Calculated properties

| compound | symmetry | system | functional | result |
|---|---|---|---|---|
| SmMg2Ga4 | Immm | - | phonons alone in r2SCAN, at 300 K | electron mean free path λ at 300 K (r2SCAN) 7.9 nm |
| β-AgGaO2 | - | - | perturbation theory (r2SCAN) | ε_inf specified in the AMSET settings 4.8 |
| Nd3NTe3 | Pnma, orthorhombic | (001) face | r²SCAN | surface formation energy 0.31 J m⁻² |
| RuRh8 | I4/mmm, tetragonal | (411) face | r²SCAN | workfunction 4.87 eV |